{"compound": "FeIn2Se4", "space_group": "I-42m", "system": "(101) surface, 5.1 Å film", "method": "r2SCAN+rVV10", "CBM depth below vacuum [eV]": 4.61}
{"compound": "ScInS3", "system": "neutral S vacancy (next to 2 In and 1 Sc) in a sheet, periodic cell with 20 atoms", "method": "PBEsol", "remark": "doubtful", "CBM depth below vacuum [eV]": 4.98}
{"compound": "stannic oxide", "system": "2D sheet", "method": "HSE06", "CBM depth below vacuum [eV]": 5.14}
{"compound": "KScS2", "space_group": "R-3m", "system": "(11-20) surface, 7.6 Å film", "method": "LDA", "CBM depth below vacuum [eV]": 2.77}
{"compound": "Zn2SnGeAs4(1 0 0) slab", "space_group": "I-4, no. 82", "system": "film 14.4 angstroms in thickness", "method": "PBEsol", "CBM depth below vacuum [eV]": 4.57}
{"compound": "Ge2Si(0 0 1) slab", "space_group": "C2, no. 5", "system": "12.1 Å thick hydrogen-passivated film", "method": "WC", "CBM depth below vacuum [eV]": 3.73}
{"compound": "Sr2SbBr", "space_group": "R-3m", "system": "(11-20) surface, 11.9 Å film", "method": "r2SCAN", "CBM depth below vacuum [eV]": 2.72}
{"compound": "Hf2ZrTiSe8", "space_group": "P2", "system": "sheet, 2 layers", "method": "r2SCAN+D3(BJ)", "CBM depth below vacuum [eV]": 5.29}